orthorhombic La2BiSbO4Se2 (#38) by DFT (r2SCAN) -> net moment 0.00 μB per atom